Simulation summary

## interstitial C at an asymmetric Σ75 (3 -4 0)/(2 -11 10) GB in fcc Cu, 52.2°, site ranked 1 of 70 from the most stable by a learned potential, 1.04 solute atoms per nm²
r²SCAN + Landauer transport results
remark: this method missed its lab check on pure metals' clean boundaries
specific resistance added to the clean boundary's: 0.063 fΩ m²
specific resistance: 0.258 fΩ m²
mean electron reflection probability: 23.2 %
Landauer conductance per area: 0.8972 ×10¹⁵ S/m²

## Mg-decorated Σ5 (210)[001] symmetric tilt GB in face-centred cubic Rh, substituting for Rh, 3.1 solute atoms per nm²
r²SCAN + Landauer transport results
remark: this method missed its lab check on pure metals' clean boundaries; may not be converged
specific resistance added to the clean boundary's: 0.156 fΩ m²
specific resistance: 0.465 fΩ m²
mean electron reflection probability: 52.3 %
Landauer conductance per area: 1.125 ×10¹⁵ S/m²

## asymmetric high-angle grain boundary in bcc Mo, Σ33 (-2 -13 5)/(-3 -3 2), 33.6°, with interstitial O impurity, site ranked 76 of 90 from the most stable by a learned potential, 0.72 solute atoms per nm²
PBEsol + Landauer transport results
remark: the same calculation in r2SCAN missed its lab check on pure metals' clean boundaries
specific resistance added to the clean boundary's: 0.077 fΩ m²
specific resistance: 0.890 fΩ m²
mean electron reflection probability (incident from the (-2 -13 5) grain): 53.1 %
mean electron reflection probability (incident from the (-3 -3 2) grain): 52.3 %
Landauer conductance per area: 0.5929 ×10¹⁵ S/m²

## boron at a Σ7 (0001) twist boundary in hexagonal close-packed ruthenium, interstitial, 2.26 solute atoms per nm²
LAK + Landauer transport results
remark: the same calculation in r2SCAN missed its lab check on pure metals' clean boundaries; the solute changed the boundary's structure; may not be converged
specific resistance added to the clean boundary's: -0.041 fΩ m²
specific resistance: 0.592 fΩ m²
mean electron reflection probability: 50.1 %
Landauer conductance per area: 0.8460 ×10¹⁵ S/m²

## Zn substituting for Ru at the Σ3 (112)[1-10] symmetric tilt grain boundary in CsCl-type RuAl, 1.15 solute atoms per nm²
r²SCAN + Landauer transport results
remark: this method missed its lab check on pure metals' clean boundaries; may not be converged
specific resistance added to the clean boundary's: 0.176 fΩ m²
specific resistance: 0.831 fΩ m²
mean electron reflection probability: 53.1 %
Landauer conductance per area: 0.6390 ×10¹⁵ S/m²

## Mn substituting for Al at the Σ3 (111)[1-10] symmetric tilt grain boundary in CsCl-type NiAl, 7.04 solute atoms per nm²
r²SCAN + Landauer transport results
remark: this method missed its lab check on pure metals' clean boundaries; what a magnetic solute adds depends strongly on the functional; may not be converged
specific resistance added to the clean boundary's: 0.638 fΩ m²
specific resistance: 1.34 fΩ m²
mean electron reflection probability: 59.1 %
Landauer conductance per area: 0.4419 ×10¹⁵ S/m²